DFT results

Bi₁₇W₃O₃₄ (P1); HSE06, on the structure from r²SCAN+U+rVV10, of the electrons alone, at long wavelengths; birefringence: 0.079; refr. index: 2.331
Sr₄PtO₆ (R-3c); r2SCAN meta-GGA; calculated energy band gap: 2.66 eV
Cu₂CdGeTe₂Se₂ (Fmm2), temperature: 600, bands: hse06; Boltzmann transport with scattering in proportion to the density of states (r²SCAN's bands fitted to HSE06's, with spin-orbit coupling); undoped Seebeck coefficient at 600 K (scattering rate proportional to the DOS): -367 uV/K
Ni₂Mn₃O₈ (C2/m); r²SCAN+U (remark: without scattering by spins); κL along a at 300 K (BTE, r2SCAN+U): 17.43 W/mK; b-axis κL at 300 K from the phonon BTE with r2SCAN+U: 32.39 W/mK; lattice thermal conductivity along the c axis at 300 K (BTE, r2SCAN+U): 32.86 W/mK; maximum directional κL at 300 K from the r2SCAN+U phonon Boltzmann transport equation: 33.86 W/mK; r2SCAN+U BTE mean phonon thermal conductivity at 300 K neglecting phonon-isotope scattering: 28.21 W/mK
trirutile Cr₂TeO₆; HSE06 hybrid DFT (remark: with a line 83% as strong at 678 cm⁻¹); HSE06 frequency of the most intense IR mode: 534 1/cm
Zn₃SeS₂ (Cc); r2SCAN meta-GGA; mass per unit volume: 4.56 g/cc; energy above the convex hull of competing phases: 6 meV per atom; cohesive energy: 3.07 eV/atom
Ba₃NiO₄ (R-3); r²SCAN+U; mass per unit volume: 5.99 g/cc; energy above the convex hull of competing phases: 30 meV per atom
RaNiO₂ (Cmcm); r²SCAN+U; magnetic moment: 0.00 Bohr magnetons per atom